Calculated properties

hexagonal diplatinum silicide by rMS-RPBEl -> calculated band-gap energy 0.00 eV
Ag2HgGeS4 [I-42m, No. 121] by v2-sregTM -> calculated band-gap energy 0.42 eV
In2Ga2Te5S [Cm] by HSE06+D3(BJ) -> calculated band-gap energy 0.95 eV
NaCdPO4 (sodium cadmium phosphate) [I-4, No. 82], biaxially strained by +3% in the (100) plane by DFT-HSE06 -> calculated band-gap energy 4.76 eV
Si3Ge7 [R3m, No. 160], biaxially strained by -2% in the (0001) plane by DFT-HSE06 -> calculated band-gap energy 0.77 eV
Nb5Pd [Cmmm, No. 65], biaxially strained by +1% in the (010) plane by optPBE-vdW -> calculated band-gap energy 0.00 eV
PbWO5 [Cm, No. 8] by optB86b-vdW -> calculated band-gap energy 0.63 eV
CsKLi2Te2 [P-3m1, No. 164] by WC -> calculated band-gap energy 2.42 eV